First-principles data

[r²SCAN] orthorhombic TmRuZn(101) slab [Pnma, orthorhombic]: work function Φ = 3.4 eV
[r2SCAN+rVV10] Y4CN [Imma], (101) surface: work function Φ = 3.9 eV
[r²SCAN] beta′-AgCd(110) slab: work function Φ = 4.4 eV
[r2SCAN+rVV10] monoclinic Y6GaTe3Se2(11-1) slab [C2/m, monoclinic]: work function Φ = 2.4 eV
[RPBE] tetragonal VNi5Cu2(114) slab [I4/mmm, tetragonal], ISPIN = 1: work function Φ = 4.8 eV
[r²SCAN] rhombohedral Sc2In2N(10-14) slab [R-3m, rhombohedral]: work function Φ = 3.4 eV
[r²SCAN] Mo4N3 [C2/m], (31-1) surface: work function Φ = 3.6 eV
[r²SCAN] tetragonal Ag2CdZn(101) slab [P4/mmm, tetragonal]: work function Φ = 4.3 eV
[r²SCAN] Hf2B3 [Cmcm], (010) surface: work function Φ = 4.0 eV
[r2SCAN+rVV10] BiScS2 [P21/m], (100) surface: work function Φ = 4.5 eV
[r²SCAN] monoclinic NaCaPt2Ge(001) slab [C2, monoclinic]: work function Φ = 3.4 eV
[r2SCAN+rVV10] tetragonal LiSc3Pt4(104) slab [P4/mmm, tetragonal]: work function Φ = 3.9 eV
[LDA] orthorhombic Ba3Ge5(111) slab [Cmcm, orthorhombic]: work function Φ = 2.3 eV
[r²SCAN] tetragonal CaCr4C4(100) slab [I4/m, tetragonal]: work function Φ = 2.6 eV
[r²SCAN] orthorhombic LaPd(101) slab [Cmcm, orthorhombic]: work function Φ = 2.8 eV
[r2SCAN+rVV10] tetragonal Zr3Si2(100) slab [P4/mbm, tetragonal]: work function Φ = 3.7 eV